Calculated properties

We ran r²SCAN on CdSb-type ZnAs and found that its strongest infrared line is 224 cm-1, its strongest infrared line's intensity is 103 km/mol, its total infrared intensity is 395 km/mol and its highest polar longitudinal frequency is 244 cm-1.